Computed values

We ran r²SCAN on Pb2CrO5 [C2/m] and found that its C<sub>11</sub> is 88.5 GPa, its C<sub>12</sub> is 33.4 GPa, its C<sub>13</sub> is 20.1 GPa, its C<sub>22</sub> is 78.8 GPa, its C<sub>23</sub> is 17.3 GPa and its C<sub>33</sub> is 68.6 GPa. When Cu<sub>2</sub>Ru<sub>3</sub>O<sub>8</sub> [C2/m, #12] is calculated with r²SCAN, the C<sub>11</sub> is 172 GPa, the C<sub>12</sub> is 83.6 GPa, the C<sub>13</sub> is 131 GPa, the C<sub>22</sub> is 369 GPa, the C<sub>23</sub> is 113 GPa and the C<sub>33</sub> is 292 GPa. When La<sub>2</sub>Te<sub>5</sub> [Cmcm, #63] is calculated with r2SCAN+rVV10, the C<sub>44</sub> is 17.6 GPa, the C<sub>55</sub> is 43.1 GPa and the C<sub>66</sub> is 17.9 GPa. When Pt2Bi [C2/m] is calculated with r²SCAN, the C<sub>46</sub> is 10.8 GPa. When delta-erbium(III) sulfide [P2<sub>1</sub>/m, #11] is calculated with r²SCAN, the C<sub>44</sub> is 42.7 GPa, the C<sub>55</sub> is 38.1 GPa, the C<sub>66</sub> is 26.2 GPa, the C<sub>15</sub> is -0.5 GPa, the C<sub>25</sub> is -0.5 GPa and the C<sub>35</sub> is 1.6 GPa. When Co<sub>2</sub>VIn [P4/mmm, #123] is calculated with r²SCAN, the C<sub>11</sub> is 257 GPa, the C<sub>12</sub> is 124 GPa, the C<sub>13</sub> is 108 GPa, the C<sub>33</sub> is 241 GPa, the C<sub>44</sub> is 97.3 GPa and the C<sub>66</sub> is 115 GPa. We ran r²SCAN on SrNi2Cu [R-3m] and found that its C<sub>11</sub> is 197 GPa, its C<sub>12</sub> is 66.3 GPa, its C<sub>13</sub> is 17.2 GPa, its C<sub>33</sub> is 121 GPa, its C<sub>44</sub> is 11.1 GPa and its C<sub>14</sub> is 3.8 GPa. When Hf<sub>2</sub>ZrNi<sub>4</sub>Sb<sub>4</sub> [I-42m, #121] is calculated with r²SCAN, the C<sub>11</sub> is 224 GPa, the C<sub>12</sub> is 71.4 GPa, the C<sub>13</sub> is 69.2 GPa, the C<sub>33</sub> is 216 GPa, the C<sub>44</sub> is 66.1 GPa and the C<sub>66</sub> is 70.9 GPa. When S<sub>4</sub>I<sub>2</sub>O<sub>15</sub> [P1, #1] is calculated with r2SCAN+rVV10, the C<sub>11</sub> is 27.6 GPa, the C<sub>12</sub> is 15.5 GPa, the C<sub>13</sub> is 15.4 GPa, the C<sub>22</sub> is 70.9 GPa, the C<sub>23</sub> is 19.6 GPa and the C<sub>33</sub> is 36.7 GPa. We ran r²SCAN on Y<sub>2</sub>NiIr<sub>2</sub> [Immm, #71] and found that its C<sub>11</sub> is 220 GPa, its C<sub>12</sub> is 141 GPa, its C<sub>13</sub> is 83.7 GPa, its C<sub>22</sub> is 248 GPa, its C<sub>23</sub> is 91.1 GPa and its C<sub>33</sub> is 219 GPa. We ran r²SCAN on CaMg5Ga2 [Immm] and found that its C<sub>11</sub> is 66.5 GPa, its C<sub>12</sub> is 23.8 GPa, its C<sub>13</sub> is 33.7 GPa, its C<sub>22</sub> is 101 GPa, its C<sub>23</sub> is 13.4 GPa and its C<sub>33</sub> is 76.5 GPa. When Sr2Ti6O13 [C2/m] is calculated with r2SCAN+U, the C<sub>44</sub> is 65.3 GPa, the C<sub>55</sub> is 50.8 GPa, the C<sub>66</sub> is 54.7 GPa, the C<sub>15</sub> is 7.2 GPa, the C<sub>25</sub> is 5.9 GPa and the C<sub>35</sub> is 23.6 GPa. When NbRh<sub>5</sub>Ge [P4/mmm, #123] is calculated with r²SCAN, the C<sub>11</sub> is 369 GPa, the C<sub>12</sub> is 160 GPa, the C<sub>13</sub> is 182 GPa, the C<sub>33</sub> is 312 GPa, the C<sub>44</sub> is 127 GPa and the C<sub>66</sub> is 153 GPa. We ran r²SCAN on Cr2ZrS4 [C2/m] and found that its C<sub>46</sub> is -0.4 GPa. When Pb<sub>4</sub>TiO<sub>6</sub> [Cc, #9] is calculated with r²SCAN, the C<sub>46</sub> is 1.0 GPa. When Ca<sub>3</sub>ZnAl<sub>3</sub>Sn<sub>2</sub> [P-62m, #189] is calculated with r²SCAN, the C<sub>11</sub> is 94.5 GPa, the C<sub>12</sub> is 36.4 GPa, the C<sub>13</sub> is 33.0 GPa, the C<sub>33</sub> is 94.6 GPa and the C<sub>44</sub> is 46.9 GPa. We ran r2SCAN+rVV10 on C<sub>34</sub>H<sub>24</sub>N<sub>6</sub>O<sub>10</sub>Zn<sub>2</sub> [P-1, #2] and found that its C<sub>44</sub> is 18.6 GPa, its C<sub>55</sub> is 2.8 GPa, its C<sub>66</sub> is 5.9 GPa, its C<sub>14</sub> is 3.3 GPa, its C<sub>15</sub> is 0.0 GPa and its C<sub>16</sub> is -2.0 GPa. When YMo2Ge2C [P4/mmm] is calculated with r²SCAN, the C<sub>11</sub> is 380 GPa, the C<sub>12</sub> is 78.2 GPa, the C<sub>13</sub> is 99.2 GPa, the C<sub>33</sub> is 263 GPa, the C<sub>44</sub> is 57.9 GPa and the C<sub>66</sub> is 56.5 GPa. When Sc6AsP5 [C2/m] is calculated with r²SCAN, the C<sub>11</sub> is 187 GPa, the C<sub>12</sub> is 51.6 GPa, the C<sub>13</sub> is 63.4 GPa, the C<sub>22</sub> is 187 GPa, the C<sub>23</sub> is 63.7 GPa and the C<sub>33</sub> is 175 GPa. We ran r²SCAN on Ba<sub>2</sub>CuZn<sub>2</sub>P<sub>3</sub> [P6<sub>3</sub>/mmc, #194] and found that its C<sub>11</sub> is 124 GPa, its C<sub>12</sub> is 30.7 GPa, its C<sub>13</sub> is 35.2 GPa, its C<sub>33</sub> is 129 GPa and its C<sub>44</sub> is 37.6 GPa. When Ti<sub>2</sub>V<sub>3</sub>Al<sub>3</sub> [Pmmm, #47] is calculated with r²SCAN, the C<sub>44</sub> is 96.9 GPa, the C<sub>55</sub> is 138 GPa and the C<sub>66</sub> is 123 GPa. When Ti<sub>3</sub>Rh<sub>2</sub>Ir [P4/mmm, #123] is calculated with r²SCAN, the C<sub>11</sub> is 337 GPa, the C<sub>12</sub> is 122 GPa, the C<sub>13</sub> is 161 GPa, the C<sub>33</sub> is 317 GPa, the C<sub>44</sub> is 62.7 GPa and the C<sub>66</sub> is 58.4 GPa. When Zr<sub>2</sub>Te<sub>3</sub> [R-3, #148] is calculated with r2SCAN+rVV10, the C<sub>15</sub> is 5.0 GPa. When YPd<sub>2</sub>Ga [Pnma, #62] is calculated with r²SCAN, the C<sub>44</sub> is 31.3 GPa, the C<sub>55</sub> is 44.3 GPa and the C<sub>66</sub> is 40.1 GPa. When Sr<sub>6</sub>Sc<sub>2</sub>Al<sub>4</sub>O<sub>15</sub> [C2, #5] is calculated with r²SCAN, the C<sub>46</sub> is 1.8 GPa. We ran r2SCAN+rVV10 on C16H18O3 [P21] and found that its C<sub>44</sub> is 9.0 GPa, its C<sub>55</sub> is 13.4 GPa, its C<sub>66</sub> is 11.4 GPa, its C<sub>15</sub> is 6.1 GPa, its C<sub>25</sub> is -1.9 GPa and its C<sub>35</sub> is 5.7 GPa. When GaCrS<sub>3</sub> [C2/c, #15] is calculated with r²SCAN, the C<sub>44</sub> is 54.2 GPa, the C<sub>55</sub> is 47.3 GPa, the C<sub>66</sub> is 41.1 GPa, the C<sub>15</sub> is 0.5 GPa, the C<sub>25</sub> is 9.1 GPa and the C<sub>35</sub> is -10.0 GPa. When ordered Sn<sub>0.25</sub>Ge<sub>0.25</sub>Si<sub>0.5</sub> [I-42d, #122] is calculated with r²SCAN, the C<sub>11</sub> is 124 GPa, the C<sub>12</sub> is 47.0 GPa, the C<sub>13</sub> is 47.4 GPa, the C<sub>33</sub> is 122 GPa, the C<sub>44</sub> is 62.9 GPa and the C<sub>66</sub> is 62.8 GPa. We ran r2SCAN+U on La2FeGeO6 [P-1] and found that its C<sub>11</sub> is 249 GPa, its C<sub>12</sub> is 119 GPa, its C<sub>13</sub> is 124 GPa, its C<sub>22</sub> is 228 GPa, its C<sub>23</sub> is 141 GPa and its C<sub>33</sub> is 262 GPa. When KCu<sub>2</sub>NbSe<sub>4</sub> [Ama2, #40] is calculated with r2SCAN+rVV10, the C<sub>44</sub> is 10.0 GPa, the C<sub>55</sub> is 10.1 GPa and the C<sub>66</sub> is 7.3 GPa. We ran r2SCAN+rVV10 on Sb<sub>2</sub>SeS<sub>2</sub> [C2/m, #12] and found that its C<sub>11</sub> is 25.2 GPa, its C<sub>12</sub> is 17.0 GPa, its C<sub>13</sub> is 10.5 GPa, its C<sub>22</sub> is 94.1 GPa, its C<sub>23</sub> is 16.2 GPa and its C<sub>33</sub> is 22.3 GPa. When Y<sub>3</sub>RuGa<sub>3</sub> [C2/m, #12] is calculated with r²SCAN, the C<sub>46</sub> is -1.3 GPa.